WSe₂ containing 10^18 As atoms/cm³, grown at 1100 °C and anion richness 0.1 (0 = anion-poor, 1 = anion-rich) by VASP (PBEsol with hybrid band edges) -> log10 of the holes per cm³ 17.02, acceptor level 0.189 eV, log10 of the solubility per cm³ 19.88, supersaturation -0.705 eV
cubic BN crystal with 10^18.7 beryllium atoms per cubic centimeter, grown at 1700 °C and anion share 1 in a hydrogen ambient of 10^−3.5 bar and subsequently heat-treated at 575 °C by VASP (PBEsol) (remark: hydrogen from H2 or its compound with the anion, whichever gives it the lower chemical potential) -> log10 of the holes per cm³ 18.01, acceptor level 0.174 eV, supersaturation -0.968 eV
Al-doped 4H-SiC (N_Al = 10^17.7 cm⁻³, T_growth = 1600 °C, anion share = 1) by HSE06 defect energies in mass action -> log10 of the holes per cm³ 16.84, supersaturation -1.23 eV
zinc-doped GaAs with a dopant concentration of 10^18.45 cm⁻³, annealed at 550 °C after growth at 720 °C, an anion share of 0 and a hydrogen partial pressure of 10^−1 bar by our DFT code (r²SCAN) -> log10 of the holes per cm³ 18.45, supersaturation -0.480 eV
WS₂ containing 10^17.1 Ta atoms/cm³, grown at 600 °C and anion richness 0.3 (0 = anion-poor, 1 = anion-rich) by our DFT code (r²SCAN) -> log10 of the holes per cm³ 16.87, supersaturation -1.18 eV
Si grown at 600 °C and doped with Ga to 10^20.22 cm⁻³ by our DFT code (r²SCAN) -> log10 of the holes per cm³ 20.22, acceptor level 0.0398 eV, log10 of the compensating charge per cm³ 12.45, supersaturation 0.311 eV
400 °C-annealed CdTe with a ZnTe content of 50% and phosphorus doping of 10^19 cm⁻³ (growth conditions: 950 °C, anion share 0.15, 10^0 bar hydrogen) by our DFT code (r²SCAN) -> log10 of the holes per cm³ 19.00, acceptor level 0.0472 eV, log10 of the compensating charge per cm³ 15.08, supersaturation -0.605 eV
zinc-doped GaSb with a dopant concentration of 10^19.95 cm⁻³, annealed at 500 °C after growth at 700 °C, an anion share of 1 and a hydrogen partial pressure of 10^−3 bar by VASP (PBEsol with hybrid band edges) -> log10 of the holes per cm³ 19.95, acceptor level 0.0107 eV, log10 of the solubility per cm³ 20.52, supersaturation -0.336 eV